Simulation summary

rhombohedral ordered Hf₀.₂Zr₀.₈Se₂ in R-3m, V_Se× center (site 5 of 5), 45-atom cell, chemical potentials of the pure elements
functional: PET-MAD-S 1.6 (machine-learned potential)
energy of formation: 0.17 eV